tetragonal Ag2BiGaS4 (I-42m); MVS; calculated direct band gap: 1.477 eV